DFT results

Compound; Space group; Theory; Result
potassium thallium telluride KTlTe2; I4/mcm, tetragonal; LDA; "arithmetic mean of the Voigt and Reuss shear moduli 12.10 GPa; Young's modulus E in the Hill approximation 30.88 GPa; C11 37.69 GPa; C12 16.73 GPa; C13 12.42 GPa; C33 48.47 GPa"
intermetallic Ta2Ru3Al; P4/mmm, tetragonal; SevenNet-l3i5 (machine-learned potential); "arithmetic mean of the Voigt and Reuss shear moduli 30.74 GPa; Young's modulus E in the Hill approximation 88.62 GPa; C11 267.8 GPa; C12 228.2 GPa; C13 237.4 GPa; C33 382.9 GPa"
intermetallic NbIr4; I4/m, tetragonal; PET-OMat-S (machine-learned potential); "arithmetic mean of the Voigt and Reuss shear moduli 169.5 GPa; Young's modulus E in the Hill approximation 425.7 GPa; C11 498.8 GPa; C12 165.2 GPa; C13 209.1 GPa; C33 452.7 GPa"
ordered Cu2Sn0.5Si0.5S3; Cm, monoclinic; MACE-MPA-0 (machine-learned potential); "arithmetic mean of the Voigt and Reuss shear moduli 25.47 GPa; Young's modulus E in the Hill approximation 67.62 GPa; ω_max(Γ) of the simulation cell 465.1 cm^-1; formation energy referenced to the Cmc21 phases of Cu2SiS3 and Cu2SnS3 6.014 meV atom⁻¹; ν_H 0.328; longitudinal sound speed in the polycrystalline material 4.810 km s⁻¹"
Cu2GaAlSe2S2; P1; PET-OMat-S (machine-learned potential); "arithmetic mean of the Voigt and Reuss shear moduli 31.43 GPa; Young's modulus E in the Hill approximation 81.95 GPa; ω_max(Γ) of the simulation cell 408.4 cm^-1; formation energy referenced to the I-4 phases of Cu2GaAlSe4 and Cu2GaAlS4 4.622 meV atom⁻¹; ν_H 0.304; longitudinal sound speed in the polycrystalline material 4.975 km s⁻¹"
scandium gallium nitride Sc5GaN6; Cm, monoclinic; PET-OMAD-S (machine-learned potential); "arithmetic mean of the Voigt and Reuss shear moduli 47.25 GPa; Young's modulus E in the Hill approximation 128.0 GPa; ω_max(Γ) of the simulation cell 597.1 cm^-1; formation energy referenced to the F-43m phases of GaN and ScN 30.26 meV atom⁻¹; ν_H 0.354; longitudinal sound speed in the polycrystalline material 7.398 km s⁻¹"
intermetallic HfTiZn; P4/nmm, tetragonal; MACE-MPA-0 (machine-learned potential); "arithmetic mean of the Voigt and Reuss shear moduli 47.89 GPa; Young's modulus E in the Hill approximation 124.8 GPa; C11 160.1 GPa; C12 56.08 GPa; C13 96.74 GPa; C33 137.4 GPa"
rubidium lithium selenide RbLiSe; P4/nmm, tetragonal; PBEsol; "arithmetic mean of the Voigt and Reuss shear moduli 14.39 GPa; Young's modulus E in the Hill approximation 35.93 GPa; C11 47.19 GPa; C12 11.13 GPa; C13 15.75 GPa"